Computed values

With LDA, we obtain for HgGa2Se4 in P-42m a volume of 25 Å³ per atom.

With evGW@r2SCAN, we obtain for monoclinic AlBN$_{2}$ in Pc (+1.5% [001] uniaxial strain, lateral dimensions fixed) a theoretical band gap of 4.5 eV.